amorphous silicon yttrium oxynitride (Si₀.₈₆Y₀.₁₄O₀.₃₉₇N₁.₀₂₂) was studied in r2SCAN+rVV10 (remark: a learned potential made the glass), where its density equals 3.32 g/cm³. amorphous Sn72Ga28 oxide was studied in r2SCAN+rVV10 (remark: a learned potential made the glass), where its density equals 6.28 g/cm³. Within r²SCAN, amorphous Fe74P16Ti10 (remark: a learned potential made the glass) is found to have a density of 6.865 g/cm³, a mean coordination of 12.355, a mean bond length of 2.602 Å and a formation energy of -0.158 eV/atom. amorphous In₀.₇Sn₀.₁₈W₀.₁₂O₁.₇₇ was studied in r2SCAN+rVV10 (remark: a learned potential made the glass), where its density equals 7.017 g/cm³, its Young's modulus equals 107.907 GPa, its mean coordination of the cations equals 5.823, its mean bond length equals 2.117 Å and its formation energy equals -1.865 eV/atom. amorphous silicon aluminum scandium lanthanum oxynitride (Si₀.₃₉Al₀.₃₂Sc₀.₂₁La₀.₀₈O₁.₄₃N₀.₁₇₇) was studied in a learned potential, where its density equals 3.246 g/cm³, its number density equals 77.815 atoms/nm³ and its mean coordination of the cations equals 4.729. amorphous lanthanum hafnium aluminum zirconium oxynitride (La₀.₂₉Hf₀.₂₆Al₀.₂₄Zr₀.₂₁O₁.₅₈₃N₀.₁₀₁) was studied in r2SCAN+rVV10 (remark: a learned potential made the glass), where its density equals 6.346 g/cm³, its Young's modulus equals 116.447 GPa, its mean coordination of the cations equals 6.053, its mean bond length equals 2.196 Å and its formation energy equals -3.492 eV/atom. Within r2SCAN+rVV10, amorphous Si31Ge27S22Se20 (remark: a learned potential made the glass) is found to have a density of 3.416 g/cm³, a Young's modulus of 41.226 GPa, a mean coordination of 3.150, a mean bond length of 2.343 Å and a formation energy of -0.188 eV/atom. amorphous Fe75P15C10 was studied in r²SCAN (remark: a learned potential made the glass), where its density equals 7.05 g/cm³.